Simulation summary

silanol-terminated alpha-cristobalite SiO₂ (101) surface, 4.9 OH nm⁻², all single silanols, etch step (*O)3Si(OH) + HF(g) → (*O)3SiF + H2O(g) (HF replacing OH, with a neighbouring group of the surface as the proton's relay), 1.63 nm² cell / r²SCAN+rVV10 / ν_imag of the transition state (lower bound) 231 cm⁻¹